Crystal & Symmetry & System & Theory & Remark & Result \\
\hline
Sc₃C₂I & #164 & - & GGA-PBE & doubtful: the gap is so narrow that the bands may be inverted & hole mass (harmonic mean over directions) 0.363 m_e \\
β-Si₃N₄ & - & -1.5% uniaxial strain along [0001] & GFN1-xTB (tight binding) & - & hole mass (harmonic mean over directions) 1.740 m_e; energy relative to the unstrained cell 2.642 meV/atom; uniaxial stress, positive in tension -5.006 GPa \\
In₂GeHfO₇ & #8 & - & GGA-PBEsol & doubtful & hole mass (harmonic mean over directions) 4.059 m_e \\
Sb₂S₃ & #12 & at 2 GPa & PBE+D3(BJ) & - & hole mass (harmonic mean over directions) 0.492 m_e \\
SbTaN₂O & #69 & - & SCAN & - & hole mass (harmonic mean over directions) 0.130 m_e \\
MoS₂ & - & 2D slab, +1.2% biaxial strain in its plane & non-SCC DFTB+LJ (tight binding) & - & hole mass (harmonic mean over directions) 0.630 m_e; energy relative to the unstrained cell 5.849 meV/atom; mean in-plane stress, positive in tension 2.483 N/m \\
cubic perovskite CdCsF₃ & #221 & - & r²SCAN & doubtful & hole mass (harmonic mean over directions) 1.085 m_e \\
Zn₃HgS₄ & #8 & - & GGA-PBE & - & hole mass (harmonic mean over directions) 0.358 m_e \\
Zr₂PbBaO₆ & #25 & +1.5% biaxial strain in the (001) plane & LDA & doubtful & hole mass (harmonic mean over directions) 1.621 m_e \\
PdK₂C₂ & #164 & -2.25% biaxial strain in the (10-10) plane, other dimensions held & GGA-PBEsol & doubtful & hole mass (harmonic mean over directions) 0.648 m_e \\
GaAlIn₂N₄ & #8 & - & GGA-PBEsol & - & hole mass (harmonic mean over directions) 0.282 m_e \\
SbBN₂ & #164 & - & LDA & - & hole mass (harmonic mean over directions) 0.564 m_e \\
SnKCsCl₆ & #216 & -0.8% uniaxial strain along [001] & rev-vdW-DF2 & doubtful & hole mass (harmonic mean over directions) 1.486 m_e \\
SnZrHf₂O₈ & #25 & - & GGA-PBE & doubtful & hole mass (harmonic mean over directions) 1.481 m_e \\
W2Mo2Se7Te & P3m1 & +1% biaxial strain in the (0001) plane & GFN1-xTB (tight binding) & - & hole mass (harmonic mean over directions) 0.663 m_e; energy relative to the unstrained cell 2.041 meV/atom; mean in-plane stress, positive in tension 1.657 GPa \\
ZrSn3S8 & P-3m1 & - & r²SCAN+rVV10 & - & hole mass (harmonic mean over directions) 0.747 m_e \\
GaAl₂In₉Te₃Se₉ & #157 & +2% biaxial strain in the (0001) plane, other dimensions held & PBE+D3(BJ) & doubtful: the gap is so narrow that the bands may be inverted & hole mass (harmonic mean over directions) 0.103 m_e \\
TiSi₃C₄ & #156 & - & GGA-PBE & - & hole mass (harmonic mean over directions) 0.601 m_e \\
CuAu-I AlGaAs₂ & - & -1.5% biaxial strain in the (001) plane & rSCAN & - & hole mass (harmonic mean over directions) 0.194 m_e; energy relative to the unstrained cell 4.749 meV/atom; mean in-plane stress, positive in tension -1.982 GPa \\
ZnSn₅O₆ & #25 & +1% uniaxial strain along [010] & GLLB-SC & - & hole mass (harmonic mean over directions) 0.859 m_e \\
Ga2AlAs3 & P3m1 & - & GGA-PBEsol & - & hole mass (harmonic mean over directions) 0.134 m_e \\
AlInCu₂O₄ & #44 & +1% biaxial strain in the (100) plane, other dimensions held & GGA-PBE & doubtful & hole mass (harmonic mean over directions) 3.360 m_e \\
Ta₂Al₂Pb₃BaO₁₂ & #107 & - & r²SCAN & doubtful & hole mass (harmonic mean over directions) 0.932 m_e \\
GaLiSiO₄ & #12 & at 8 GPa & r²SCAN & doubtful & hole mass (harmonic mean over directions) 1.684 m_e \\